First-principles data

formula & symmetry & case & functional & remark & result \\
\hline
CdZnS2 & P-4m2 & +1.5% biaxial strain in the (001) plane & Stillinger-Weber (force field) & - & volume 22 Å3/atom \\
SrSi & Cmcm & - & LAK & - & density of electronic states g(E) within roughly 0.2 eV on either side of the Fermi level 0.270 states/eV per atom; average band velocity magnitude at E$_{F}$ 3.861 10⁵ m/s \\
HfWO$_{5}$ & Pmn2$_{1}$ & -1.5% [100] uniaxial strain & PBEsol & doubtful & hole effective mass (harmonic mean over directions) 1.299 m0 \\
NaLi$_{2}$H$_{3}$ & P$\bar{3}$m1 & -2% [11$\bar{2}$0] uniaxial strain & PBEsol & without LO-TO splitting & ω$_{max}$(Γ) 1015 1/cm \\